Computed values

| Compound | System | Method | Remark | Bader charge on Zn at the site of attack [e] | Bader charge on the leaving O atom [e] |
|---|---|---|---|---|---|
| amorphous Zn2SiO4 | reaction Zn-O + H2O → Zn-OH + H-O of one molecule with one Zn-O bond, at one 1.9 Å bond picked as typical, with the attacked Zn bonded to 4 O, and the leaving O to 1 Si and 2 Zn at angles of 113° and 119° to the bond, before the molecule comes | r²SCAN+rVV10 | a learned potential made the glass | 1.34 | -1.48 |
| amorphous phase of InGaZnO4 | reaction Zn-O + H2O → Zn-OH + H-O of one molecule with one Zn-O bond, at one 1.89 Å bond picked as typical, with the attacked Zn bonded to 4 O, and the leaving O to 2 Ga and 1 Zn at angles of 114° and 128° to the bond, before the molecule comes | r²SCAN+rVV10 | a learned potential made the glass | 1.29 | -1.29 |